Simulation summary

1. (110)-oriented MgMnAu2 surface (Fm-3m, cubic), 4.5 Å thick film: PBEsol work function Φ 4.16 eV
2. Rh4NiSi2 (R-3m), As substituting for Si, 1 in 8: MACE-MPA-0 (machine-learned potential) substitution energy E_sub 1.04 eV
3. Ta2InSe2S2 (Imm2, orthorhombic): LDA (remark: doubtful: it includes the strain energy of another functional's geometry) formation energy -0.97 eV/atom
4. SrPb3Zr4Se12 (Pm, monoclinic): r2SCAN mass density 6.130 g cm⁻³, average distance from each atom to its closest neighbor 2.713 Å, cell length a 9.442 Å, cell parameter along the b axis 3.965 Å, unit-cell parameter c 14.63 Å, conventional unit cell angle β 90.23 °
5. (101)-oriented CaTaGe surface (P4/nmm, tetragonal), 3.6 Å thick film: r2SCAN+SOC work function Φ 2.45 eV
6. Ta2Se3 (P21/m, monoclinic): PET-OMat-S (machine-learned potential) formation energy -0.73 eV/atom
7. (010)-oriented TaMoN surface (Cm, monoclinic), 7.3 Å thick film: LDA (remark: doubtful: it includes the strain energy of another functional's geometry) surface energy σ 3.14 J/m2
8. TaV5N10 (Cm): MACE-MPA-0 (machine-learned potential) formation energy -0.62 eV/atom
9. Zr3Te2 (I4/mmm): r2SCAN density of states N(E) averaged over approximately E_F ± 0.4 eV 0.605 states/eV per atom
10. LaTaSi3, (11-20)-oriented film, ~9 Å thick, indexed on the ordered crystal's axes, outermost Si replaced by Sn: HISS density of states N(E) averaged over approximately E_F ± 0.2 eV 0.419 states/eV per atom
11. (100)-oriented Fe6Ga2Al surface (C2/m, monoclinic), 3.9 Å thick film: r2SCAN+rVV10 calculated VBM–CBM gap 0.00 eV
12. TaNb2, (001) film, about 10 Å thick, with Hf for the outermost Nb: LDA (remark: doubtful) density of states N(E) averaged over approximately E_F ± 0.2 eV 1.200 states/eV per atom
13. Ag2AlAsS4 (P1), neutral S vacancy (site 2 of 4), 32-atom cell, from the pure elements: r2SCAN defect formation enthalpy ΔH_f 1.72 eV
14. Sc3Sb2S (P-3m1, trigonal): optB88-vdW density of states N(E) averaged over approximately E_F ± 0.2 eV 0.368 states/eV per atom
15. RbHg2InTe4 (I222): r2SCAN calculated largest eigenvalue gap in the neighborhood of the Fermi level 1.530 eV, calculated gap between the highest occupied and lowest unoccupied levels 1.530 eV
16. (100)-oriented RbAgO2 surface (C2/c, monoclinic), 6.5 Å thick film: r2SCAN+D3(BJ) electron affinity 1.62 eV
17. CsCrTe2 (R-3m, rhombohedral): r2SCAN cell length a 4.207 Å, unit-cell parameter c 25.80 Å, mass density 5.544 g cm⁻³, average distance from each atom to its closest neighbor 3.052 Å, minimum nearest-neighbour distance 2.814 Å
18. Ta6Al7, (10-11)-oriented film, thickness t ≈ 13 Å: r2SCAN density of states N(E) averaged over approximately E_F ± 0.2 eV 0.595 states/eV per atom
19. Sr2RuAlO6 (Fm-3m, cubic), neutral Sr vacancy, pure-element reservoirs, 40-atom supercell: LDA (remark: not the ground state; doubtful: it includes the strain energy of another functional's geometry) defect formation enthalpy ΔH_f 8.07 eV
20. TiV5W2 (I4/mmm, tetragonal): r2SCAN density of states N(E) averaged over approximately E_F ± 0.4 eV 1.354 states/eV per atom
21. CaMn4Al8 (Immm), neutral Al vacancy (14-fold site), 26-atom cell: mTASK density of states N(E) averaged over approximately E_F ± 0.4 eV 0.454 states/eV per atom, spin polarization ratio near the Fermi energy -44.30 %, total magnetic moment per cell 25.58 Bohr magnetons, highest spin magnetic moment among all atomic sites 3.486 Bohr magnetons
22. Ni2Al5 (C2/c, monoclinic): PBEsol lowest ω_opt(Γ) (< 0 if imaginary) 110.1 cm^-1
23. HfZrTaTiO8 (P2, monoclinic): optPBE-vdW (remark: doubtful: it includes the strain energy of another functional's geometry) mixing energy relative to Hf2TaTiO8 and Zr2TaTiO8 in the C222 structure 0.559 meV atom⁻¹
24. K2H2AlOF5 (Cmcm), Sn substituting for Al, 1 in 4: HISS (remark: doubtful: differences from other cells or methods may come from unequal k-meshes, smearings or other settings) highest spin magnetic moment among all atomic sites 0.273 Bohr magnetons
25. SrIr2Si2 (I4/mmm), (100) surface, 8.2 Å film: PBEsol work function Φ 4.09 eV
26. MgCd4S2Te3 (R3m), (11-20) surface, 8.8 Å film: r2SCAN average distance from each atom to its closest neighbor 2.594 Å, distance between the top and bottom atomic planes of the slab 7.644 Å, minimum nearest-neighbour distance 2.370 Å
27. B2 Mo0.5W0.5: HSE06 density of states N(E) averaged over approximately E_F ± 0.4 eV 0.362 states/eV per atom, VRH shear modulus G 158.7 GPa, VRH-averaged elastic modulus E 406.9 GPa, enthalpy of mixing ΔH_mix with respect to pure Im-3m molybdenum and Im-3m tungsten -18.36 meV atom⁻¹, ν_VRH 0.282, aggregate compressional wave velocity V_P 5.925 km/s
28. Ca2Cu4Si3P (P4mm, tetragonal): r2SCAN+D4 density of states N(E) averaged over approximately E_F ± 0.4 eV 0.246 states/eV per atom
29. Mg2CdZnO4 (Pm, monoclinic), Ga on the Cd site (site 1 of 2), 1 in every 4 substituted: LDA (remark: doubtful: it includes the strain energy of another functional's geometry) substitution energy E_sub -1.42 eV
30. (11-20)-oriented AgCuAl4 surface (P3m1, trigonal), 4.2 Å thick film: r2SCAN (remark: doubtful: the cells may differ in a second way, such as a distortion that only some of them made, so their differences needn't come from the stated change) density of states N(E) averaged over approximately E_F ± 0.2 eV 0.435 states/eV per atom
31. Ta2Mo2S3Se5 (P3m1, trigonal), neutral S-on-Se antisite defect (site 1 of 5), simulation box of 48 atoms: optB88-vdW density of states N(E) averaged over approximately E_F ± 0.4 eV 0.375 states/eV per atom
32. Nb6Mn5Ru (Immm), (001) surface, 6.5 Å film: PBEsol+SOC density of states N(E) averaged over approximately E_F ± 0.2 eV 0.991 states/eV per atom, highest spin magnetic moment among all atomic sites 1.895 Bohr magnetons, largest absolute orbital contribution to an atom's magnetic moment 0.020 Bohr magnetons